Simulation summary

At the WC level, a (110) film of NbAu2Ag (about 8 Å thick) shows a N(E) within ~0.2 eV of E$_{F}$ of 0.848 states/eV per atom.
At the r2SCAN+D3(BJ)-ATM level, the (10-10) surface of YZn2Ga (space group P63/mmc) (7.4 Å film) shows a N(E) within ~0.2 eV of E$_{F}$ of 0.442 states/eV per atom.
At the r2SCAN+rVV10 level, NiSn$_{3}$ (space group #176) shows a N(E) within ~0.2 eV of E$_{F}$ of 0.360 states/eV per atom.
At the r2SCAN+SOC level, the (11$\bar{2}$0) face of CuRh$_{3}$ (space group #187) (5.3 Å film) shows a N(E) within ~0.2 eV of E$_{F}$ of 1.600 states/eV per atom.
At the optB86b-vdW level, the (100) face of MnS$_{3}$Zr (space group #11) (13.9 Å film) shows a N(E) within ~0.2 eV of E$_{F}$ of 0.376 states/eV per atom, a spin polarisation near the Fermi level of 26.83 % and a maximum site-projected spin moment of 4.171 Bohr magnetons.
At the v2-sregTM level, the (100) face of HfInPtRh (space group #119) (8.4 Å film) shows a N(E) within ~0.2 eV of E$_{F}$ of 0.602 states/eV per atom.
According to r²SCAN, the (101) face of AuNiSn$_{4}$ (space group #123) (14.9 Å film) (remark: doubtful) has a N(E) within ~0.2 eV of E$_{F}$ of 0.457 states/eV per atom.
At the optB86b-vdW level, the (101) face of AsScY (space group #129) (10.8 Å film) shows a N(E) within ~0.2 eV of E$_{F}$ of 1.290 states/eV per atom.